First-principles data

Compound & System & Theory & Remark & Electron-impact total ionization cross section (TICS) at 70 eV [Å²] & Electron-impact total ionization cross section (TICS) at 100 eV [Å²] & Electron-impact total ionization cross section (TICS) at 200 eV [Å²] & Electron-impact total ionization cross section (TICS) at 500 eV [Å²] & Electron-impact total ionization cross section (TICS) at 1000 eV [Å²] \\
\hline
gaseous WCl5(SMe2) & name: pentachloro(dimethyl sulfide)tungsten & binary-encounter-Bethe (BEB) theory on Hartree-Fock orbitals with an ωB97M-V threshold & not checked against measurements; its ionization threshold is unsure; Hartree-Fock's electronic state may differ from DFT's & 27.8 & 26.9 & 21.0 & 12.2 & 7.34 \\